Computed values

- hydroxylated wurtzite ZnO(0001), with 5.6 bridging OH per nm², surface Zn atom (bonded to 4 O; 1.3 Å below the adsorbate-free surface's top heavy atom; one of 2 alike) beside reacted acetylacetone (enol) (split into C5H7O2 (on Zn) and H (on O)), coverage 0.92 per nm²: HSE06 ΔSCF on r²SCAN+rVV10 geometries (remark: the slab has an unscreened polarization field; the slab's own field lowers the top's lines by roughly 0.2 eV against the substrate's; its calibration, in a metal, may not carry over; other products may be lower) Zn 2p3/2 BE (vs. E_vac of the adsorbate-free surface, one-point calibration to experiment) 1024.59 eV
- clean surface of InGaZnO4 in the amorphous phase, surface Zn atom (bonded to 3 O, and to N of the adsorbate; 1.5 Å below the adsorbate-free surface's top heavy atom) beside intact adsorbed Zr(NMe2)4, at a coverage of 0.86/nm²: HSE06 ΔSCF on r²SCAN+rVV10 geometries (remark: its lab check passed, but had no case like this; one small patch, and a learned potential made the glass; partly dissociated, with a bond stretched by over 18%; its calibration, in a metal, may not carry over) Zn 2p3/2 BE (vs. E_vac of the adsorbate-free surface, one-point calibration to experiment) 1027.60 eV
- clean α-Al2O3(0001), Zn atom (in CH3Zn; bonded to C, and to 2 O of the surface) of reacted ZnMe2 (split into CH3Zn (on O) and CH3 (on Al)), at a coverage of 0.73/nm²: HSE06 ΔSCF on r²SCAN+rVV10 geometries (remark: its lab check passed, but had no case like this; its calibration, in a metal, may not carry over; other products may be lower) Zn 2p3/2 BE (vs. E_vac of the adsorbate-free surface, one-point calibration to experiment) 1026.48 eV
- adsorbate-free Rh (111) facet, Zn atom (in CH3Zn; bonded to C, and to 3 Rh of the surface) of reacted ZnMe2 (split into CH3Zn (on Rh) and CH3 (on Rh)), at a coverage of 1.01/nm²: r²SCAN ΔSCF on r²SCAN+rVV10 geometries (remark: its lab check passed, but had no case like this; its calibration, in a metal, may not carry over; other products may be lower) binding energy Eb of the zinc 2p3/2 level with respect to the Fermi energy after calibration to one experimental line 1020.75 eV
- bare Ge(100), with buckled dimers (p(2×2)), Zn atom (in C2H5Zn; bonded to C, and to Ge of the surface) of reacted ZnEt2 (split into C2H5Zn (on Ge) and C2H5 (on Ge)), coverage 0.78 per nm²: HSE06 ΔSCF on r²SCAN+rVV10 geometries (remark: its lab check passed, but had no case like this; its calibration, in a metal, may not carry over; other products may be lower) Zn 2p3/2 BE (vs. E_vac of the adsorbate-free surface, one-point calibration to experiment) 1026.91 eV
- amorphous HfO2 on an amorphous In3GaZn2O8 substrate, mean line of the regular Zn atoms inside the amorphous In3GaZn2O8 in a stack: PBEsol ΔSCF on HSE06 geometries (remark: one small model of the interface) ECL(Zn 2p3/2) − E_VBM(a-In3GaZn2O8) on a binding-energy scale calibrated to one measured line 1019.96 eV
- gaseous diethylzinc (ZnEt2), Zn atom (bonded to 2 C), molecule in isolation: HSE06 ΔSCF on r²SCAN+rVV10 geometries (remark: its lab check passed, but lacked some of these elements; its calibration, in a metal, may not carry over) Zn 2p3/2 BE (vs. E_vac, one-point calibration to experiment) 1028.41 eV
- pristine C54 TiSi2(001), Zn atom (bonded to 2 C, and to 2 Si and 2 Ti of the surface) of intact adsorbed ZnEt2, at a coverage of 0.64/nm²: PBEsol ΔSCF on r²SCAN+rVV10 geometries (remark: its lab check passed, but had no case like this; the thin slab distorts; the surface is metastable, as it has a lower form; its calibration, in a metal, may not carry over) binding energy Eb of the zinc 2p3/2 level with respect to the Fermi energy after calibration to one experimental line 1021.51 eV